{"formula": "NbSe3 (niobium triselenide)", "sg": "P21/m", "case": "r2SCAN-relaxed structure, b < a < c", "xc": "HSE06", "remark": "without dispersion, so weakly bound layers or chains may lie too far apart", "vF (Fermi-surface average) [×10⁵ m/s]": 5.04}
{"formula": "wurtzite AlN with Zn on 25% of the cation sites and W on 8.33% of the cation sites", "case": "stress-free, one quasi-random Al32Zn12W4N48 cell", "xc": "HSE06", "static dielectric constant perpendicular to c at fixed strain": 10.03, "low-frequency dielectric constant for E ∥ c, clamped cell": 11.56}